Calculated properties

## Al₅Mo₇N₁₄ (C222₁, No. 20), isolated O solute atom
r²SCAN results
misfit volume of substitutional oxygen on the nitrogen sublattice: 1.5 Å³